First-principles data

With r2SCAN, we obtain for cubic LaY3Po4 (Pm-3m) an enthalpy of formation of -1.2 eV atom⁻¹.
With r2SCAN, we obtain for the (0001) surface of TaAlSi (P3212) (11.2 Å film) an average nearest-neighbor distance ⟨dNN⟩ of 2.622 Å, a vertical distance between the film's topmost and bottommost nuclei of 8.958 Å and a minimum nearest-neighbour distance of 2.606 Å.
Calculations on orthorhombic W6Mo intermetallic (Fmmm) with r²SCAN+SOC yield a density of electronic states g(E) within roughly 0.2 eV on either side of the Fermi level of 0.401 states/eV per atom.
Calculations on a (010) slab of monoclinic cesium barium cadmium oxide (Cs2BaCd2O4) (C2/m) (4.0 Å film) with LDA yield a γ_surf of 0.6 J m⁻².